DFT results

| crystal | symmetry | system | method | remark | result |
|---|---|---|---|---|---|
| 4H-SiC | P63mc | interstitial Fe, 4H polytype, charge -1, spin 1/2, about C1 symmetry, nucleus: Si with 4 C at 1.88 to 2.03 Å and 1 Fe at 2.19 Å, 2.19 Å from the atom with the most spin | HSE06 | - | site spin magnetisation (Voronoi-cell integration) -0.006 electrons; l = 0 projected spin population in the atom's PAW sphere -0.001 electrons; integrated p spin density inside the atomic PAW sphere 0.003 electrons; d contribution to the site's PAW-sphere spin magnetisation -0.003 electrons |
| c-Si | - | interstitial Nb atom, charge 0, spin 1/2, about C3v symmetry, nucleus: Nb with 10 Si at 2.45 to 2.81 Å, part of the defect and with the most spin | DD-PBE0 on HSE06 geometries | sensitive to the k-mesh | site spin magnetisation (Voronoi-cell integration) 0.343 electrons |